Calculated properties

Compound  Symmetry  Case  Method  Calculated HOMO-LUMO gap [eV]
Al$_{2}$SSe$_{2}$  #109  Cl$_{\mathrm{S}}$ center, 1-in-6 replacement  DFT-HSE06  0.000